Simulation summary

Crystal & Case & Theory & Remark & Average back-bond ICOHP to Ag before surface modification (bonds that stay intact, surface Ag that receives 2 added O) [eV] & ⟨ICOHP⟩ of intact Ag–Ag backbonds, after modification, surface Ag with 2 added O [eV] \\
\hline
Ag(100) + 6.0 O/nm² (adsorbed on the bare surface) & simulation cell with a 1.33 nm² cross-section parallel to the surface & r2SCAN+rVV10 & from a provisional projection & -0.65 & -0.44 \\